First-principles data

* CaLa3Pd2Si2 in #1: r2SCAN+rVV10 electronic DOS in a window of about ±0.4 eV centered on the Fermi energy 0.644 states/eV per atom
* CdSn2Se3 in #139: SCAN computed band gap 0.00 eV
* SiSSe in #14, -1% axial strain in the [001] direction: LDA cell volume per atom 23.1 Å3/atom
* GeSn4S7Se3 in #156: PBE0 computed smallest valence-to-conduction band gap at the same k-point 1.952 eV
* RuCo4Ni5 in #156: HISS electronic DOS in a window of about ±0.2 eV centered on the Fermi energy 0.287 states/eV per atom, spin polarisation near the Fermi level -25.58 %, largest single-site spin moment (m_max) 2.098 μ_B
* Y2GeCl2 in #166: r2SCAN+D3(BJ) conduction-band effective mass 0.33 m_e
* SnGeSi2O8 in #143: r2SCAN formation energy -2.29 eV/atom
* C6H8Ga2O4 in #2: DD-r2SCANH computed band gap 5.18 eV
* ZrSnSe2S2 in #81: r2SCAN directionally averaged hole effective mass (harmonic mean) 1.501 m_e
* In6N4PAs in #156: MACE-MPA-0 (machine-learned potential) formation energy 0.07 eV/atom
* Hg2Li2SrP2 in #166: MACE-MPA-0 (machine-learned potential) formation energy -0.44 eV/atom
* Zn6SSeTe4 in #156: r2SCAN computed smallest valence-to-conduction band gap at the same k-point 1.005 eV